Simulation summary

the aqueous oxidation of the Si-Ge bond of Si(GeH3)3-GeH3 (a cluster model of SiGe) by H2O2 with HF, 3 further explicit waters, etchant at 1 mol/L, its parts already together, one-step oxidation; LC-ωPBE-D3(BJ)/SMD//B3LYP-D4 (remark: this method missed its lab check; the change with temperature is unreliable; ωB97M-V's barriers for Ge and SiGe are far above those from measured etch rates); lg(k/s⁻¹) per bond from Eyring theory at 80 °C and c(preassociated etchant) = 1 mol/L: -14.1
Si–Si bond rupture in aqueous medium with F⁻ as the etching species (silicon represented by the cluster SiH2(SiH3)–SiH3), 4 additional explicit water molecules, 1 M etchant, associative mechanism; ωB97M-V/C-PCM//B3LYP-D4 (remark: this method missed its lab check; the change with temperature is unreliable); log10 k (Eyring, per bond, k in s⁻¹, 80 °C, 1 M etchant): -3.7
the aqueous cleavage of the Si-H bond of SiH2(GeH3)-H (a cluster model of SiGe) by HF2⁻ with NH4⁺, 3 further explicit waters, etchant at 1 mol/L, its parts already together, associative path; r2SCAN-D4/SMD//B3LYP-D4 (remark: this method missed its lab check; the change with temperature is unreliable); lg(k/s⁻¹) per bond from Eyring theory at 80 °C and c(preassociated etchant) = 1 mol/L: 1.1
the aqueous cleavage of the Si-N bond of Si(CH3)3-NHSiH3 (a cluster model of SiCN) by two HF, 3 further explicit waters, etchant at 1 mol/L, its parts already together, associative path; LC-ωPBE-D3(BJ)/SMD//B3LYP-D4 (remark: this method missed its lab check; the change with temperature is unreliable; ωB97M-V's Si-N barriers are far below those from measured etch rates); lg(k/s⁻¹) per bond from Eyring theory at 80 °C and c(preassociated etchant) = 1 mol/L: 6.3